{"formula": "Ti3Ge2N6", "sg": "R-3m, #166", "xc": "r2SCAN", "formation energy [eV/atom]": -1.1}
{"formula": "Sn3Zr2Hf4N4", "sg": "P3m1, #156", "xc": "r2SCAN", "density [g/cm³]": 10.46, "energy above competing phases [meV/atom]": 93, "cohesive energy [eV/atom]": 6.34, "states at Fermi level [per eV per atom]": 0.25}